DFT results

Crystal & Space group & Functional & Alloy formation enthalpy from the I4mm parent compounds RbCsMgCl₄ and RbCsMgBr₄ [meV per atom] \\
\hline
RbCsMgBrCl3 & I4mm & vdW-DF2 & -12.10 \\